## fluorinated monoclinic HfO₂(-111) with a surface F density of 18.3 × 10¹⁴ cm⁻², surface Hf atom (bonded to 4 O and 4 F; 2.4 Å below the adsorbate-free surface's top heavy atom) beside reacted AlHMe2 (split into CH3Al (on F) and CH4 (with no bond to the surface)), adsorbed at a surface density of 0.76 × 10¹⁴ per cm²
HSE06 ΔSCF on r²SCAN+rVV10 geometries results
remark: its lab check passed, but had no case like this; the surface is metastable, as it has a lower form; its calibration, in a metal, may not carry over; other products may be lower; less sure, as electrons probably drifted into a level that the hole pulls down; less sure for a transition metal in a compound
Hf 4f7/2 BE (vs. E_vac of the adsorbate-free surface, one-point calibration to experiment): 22.89 eV